Simulation summary

## Nb$_2$RhB$_2$ in P4/mnc, #128, (101) slab
r2SCAN results
work function Φ: 4.56 eV

## Mo$_2$TcGe in P4$_2$/mmc, #131, (110) slab
PBEsol results
work function Φ: 4.54 eV

## TiNiPt$_2$ in P4/mmm, #123, (110) slab, NSP calculation
r2SCAN results
work function Φ: 4.40 eV

## Gd2Ir3Zn in R-3m, (11-23) surface
r2SCAN results
work function Φ: 3.77 eV

## MnNiAs in P4/nmm, #129, (111) slab
r2SCAN results
work function Φ: 4.56 eV

## ScRh2In in P63/mmc, (10-13) surface
r2SCAN results
work function Φ: 4.19 eV

## tantalum disilicide in I4/mmm, #139, (110) slab
r2SCAN results
work function Φ: 4.01 eV
expt.: TaSi2 (P6222): work function 4.71 eV (298 K)

## Re$_2$BeB$_2$ in P4/mbm, #127, (201) slab
r2SCAN results
work function Φ: 5.25 eV

## Li$_6$Pd$_5$As in C2/m, #12, (021) slab
r2SCAN results
work function Φ: 4.08 eV

## RuAlB in Cmcm, #63, (111) slab
r2SCAN results
work function Φ: 4.49 eV

## Sc2AsS in R-3m, (10-14) surface
r2SCAN results
work function Φ: 3.25 eV

## AlB2-type scandium diboride, (10$\bar{1}$2) slab
r2SCAN results
work function Φ: 3.87 eV
expt.: ScB2 (P6/mmm): work function 2.9 eV (298 K)

## HoRhGe2 in Immm, (001) surface
r2SCAN results
work function Φ: 2.90 eV

## AlMo$_3$O$_8$ in P$\bar{1}$, #2, (10$\bar{1}$) slab
r2SCAN results
work function Φ: 4.53 eV

## Al$_7$Sb$_9$ in F$\bar{4}$3m, #216, (110) slab
r2SCAN+rVV10 results
work function Φ: 4.32 eV

## VW$_3$ in Pm$\bar{3}$n, #223, (211) slab
r2SCAN results
work function Φ: 4.37 eV

## Ni3Sn-type ZrNi$_3$, (0001) slab, NSP calculation
r2SCAN results
work function Φ: 4.60 eV

## Nb$_4$WSi$_3$ in I4/mcm, #140, (112) slab
r2SCAN results
work function Φ: 3.85 eV

## manganese aluminium boride MAB phase, (061) slab
PBEsol results
work function Φ: 4.63 eV

## Sc3GeTe2 in Immm, (130) surface
r2SCAN+rVV10 results
work function Φ: 3.56 eV

## TaPd2 in Immm, (010) surface
r2SCAN+rVV10 results
work function Φ: 4.86 eV

## Li4CuGa2 in R-3m, (10-11) surface
r2SCAN results
work function Φ: 2.80 eV

## B2 PdIn, (221) slab
r2SCAN results
work function Φ: 4.40 eV

## Cs$_4$MgBi$_2$ in I4/mcm, #140, (100) slab
r2SCAN results
work function Φ: 1.60 eV

## Y$_4$NiRh$_2$Pd in R$\bar{3}$m, #166, (0001) slab, NSP calculation
PBEsol results
work function Φ: 3.29 eV

## FeGa$_2$Al in P$\bar{4}$2$_1$m, #113, (100) slab, NSP calculation
r2SCAN results
work function Φ: 4.74 eV

## Hf3C2N in P-3m1, (01-12) surface
r2SCAN results
work function Φ: 2.98 eV

## Mn$_3$Cu$_2$As$_3$ in I4/mmm, #139, (101) slab
r2SCAN results
work function Φ: 4.65 eV

## YZr$_2$N$_3$ in P4/nmm, #129, (110) slab
r2SCAN results
work function Φ: 1.98 eV

## Pt3AsTe in R-3m, (0001) surface
r2SCAN+D4 results
work function Φ: 4.55 eV

## Ta$_2$VRe$_2$ in P4/mmm, #123, (103) slab
r2SCAN results
work function Φ: 4.39 eV

## Hf$_2$NbAl in Cmcm, #63, (111) slab
r2SCAN results
work function Φ: 3.68 eV